Simulation summary

Task: estimate the one-shot HSE06 on r2SCAN+rVV10 orbitals and geometries result for free-standing α-Al2O3 in the corundum structure (R-3c, (0001) slab, thickness = 8 cation layers) (orientation given for a 4.8 × 4.8 × 13.0 Å bulk cell, top and bottom each with 1 × (O exchanged for 2 F) per 20 Å²) (remark: not checked against measurements; the k-mesh can miss a band edge).
Answer: ionisation energy (mean of both faces) 11.23 eV, electron affinity (mean of both faces) 3.46 eV and calculated band gap (counting any surface states) 7.8 eV